Computed values

the aqueous reaction HF + Ge(OH)2(OGeH3)2 → GeH3(OH) + GeF(OH)2(OGeH3), undissociated molecules at 1 mol/L in pure water, no explicit solvent by LC-ωPBE-D3(BJ)/SMD//B3LYP-D4 (remark: checked against only a few measurements; the continuum hydrates HF too weakly) -> Gibbs energy of reaction at 25 °C -21.8 kJ/mol
the aqueous reaction H2O2 + H16Si10 (SMILES [SiH2]1[SiH]2[SiH2][SiH]3[SiH2][SiH]1[SiH2][SiH]([SiH2]2)[SiH2]3) → H2O + H16OSi10 (SMILES O1[SiH2][SiH]2[SiH2][SiH]3[SiH2][SiH]1[SiH2][SiH]([SiH2]2)[SiH2]3), undissociated molecules at 1 mol/L in pure water, no explicit solvent by ωB97M-V/SMD//B3LYP-D4 (remark: checked against only a few measurements) -> Gibbs energy of reaction at 25 °C -463.4 kJ/mol, electronic energy of reaction -477.6 kJ/mol
aqueous reaction with reactants H<sub>2</sub>O<sub>2</sub> and Si(OH)<sub>4</sub> and products H<sub>2</sub>O and Si(OH)<sub>3</sub>(OOH), in pure water, 1 M undissociated molecules, continuum solvation only by LC-ωPBE-D3(BJ)/SMD//B3LYP-D4 (remark: checked against only a few measurements) -> Gibbs energy of reaction at 25 °C 26.2 kJ/mol
conversion of Al(OH)<sub>2</sub>(NHAl(OH)<sub>2</sub>(H<sub>2</sub>O))(H<sub>2</sub>O) into Al(OH)<sub>2</sub>(NH<sub>2</sub>)(H<sub>2</sub>O) and Al(OH)<sub>3</sub>(H<sub>2</sub>O) by reaction with H<sub>2</sub>O in water, in pure water, 1 M undissociated molecules, continuum solvation only by PBE0-D3(BJ)/SMD//B3LYP-D4 (remark: checked against only a few measurements) -> Gibbs energy of reaction at 25 °C -27.0 kJ/mol
aqueous reaction with reactants H<sub>2</sub>O and GeHF(GeH<sub>3</sub>)<sub>2</sub> and products GeH<sub>4</sub> and GeHF(OH)(GeH<sub>3</sub>), in pure water, 1 M undissociated molecules, continuum solvation only by PBE0-D3(BJ)/SMD//B3LYP-D4 (remark: checked against only a few measurements) -> Gibbs energy of reaction at 25 °C -5.2 kJ/mol
the aqueous reaction H2O2 + Zr(OH)3(NHZrF3) → ZrF3(OOH) + Zr(OH)3(NH2), undissociated molecules at 1 mol/L in pure water, no explicit solvent by DLPNO-CCSD(T)/CBS//B3LYP-D4 plus ωB97M-V/SMD solvation (remark: checked against only a few measurements) -> Gibbs energy of reaction at 25 °C -85.6 kJ/mol
aqueous reaction H3PO4 + H9N3O2Si3 (SMILES O[Si]1(O)N[SiH2]N[SiH2]N1) → Si(OH)2(OP(O)(OH)2)(NHSiH2NHSiH2NH2), in pure water, 1 M undissociated molecules, continuum solvation only by DLPNO-CCSD(T)/CBS//B3LYP-D4 plus ωB97M-V/SMD solvation (remark: checked against only a few measurements) -> Gibbs energy of reaction at 25 °C -55.0 kJ/mol
aqueous reaction with reactants SiHF(GeH<sub>3</sub>)<sub>2</sub> and H<sub>2</sub>O and products SiHF(OH)(GeH<sub>3</sub>) and GeH<sub>4</sub>, in pure water, 1 M undissociated molecules, continuum solvation only by DLPNO-CCSD(T)/CBS//B3LYP-D4 plus ωB97M-V/SMD solvation (remark: checked against only a few measurements) -> Gibbs energy of reaction at 25 °C -92.5 kJ/mol
aqueous reaction with reactants CH<sub>3</sub>C(O)OOH and SiH<sub>2</sub>F(GeH<sub>3</sub>) and products CH<sub>3</sub>COOH and SiHF(OH)(GeH<sub>3</sub>), in pure water, 1 M undissociated molecules, continuum solvation only by ωB97M-V/C-PCM//B3LYP-D4 (remark: checked against only a few measurements) -> Gibbs energy of reaction at 25 °C -438.7 kJ/mol
H<sub>2</sub>O<sub>2</sub> + Ge(OH)<sub>3</sub>(OGe(OH)<sub>3</sub>) → Ge(OH)<sub>3</sub>(OOH) + Ge(OH)<sub>4</sub> (in water), in pure water, 1 M undissociated molecules, continuum solvation only by ωB97M-V/C-PCM//B3LYP-D4 (remark: checked against only a few measurements) -> Gibbs energy of reaction at 25 °C 16.8 kJ/mol
HF + As(OH)<sub>2</sub>(OAs(OH)<sub>2</sub>) → AsF(OH)<sub>2</sub> + As(OH)<sub>3</sub> (in water), in pure water, 1 M undissociated molecules, continuum solvation only by ωB97M-V/SMD//B3LYP-D4 (remark: checked against only a few measurements; the continuum hydrates HF too weakly) -> Gibbs energy of reaction at 25 °C -40.6 kJ/mol, electronic energy of reaction -20.7 kJ/mol
H<sub>2</sub>O + Si(OH)<sub>3</sub>(OIn(OH)<sub>2</sub>(H<sub>2</sub>O)) → Si(OH)<sub>4</sub> + In(OH)<sub>3</sub>(H<sub>2</sub>O) (in water), in pure water, 1 M undissociated molecules, continuum solvation only by LC-ωPBE-D3(BJ)/SMD//B3LYP-D4 (remark: checked against only a few measurements) -> Gibbs energy of reaction at 25 °C 13.1 kJ/mol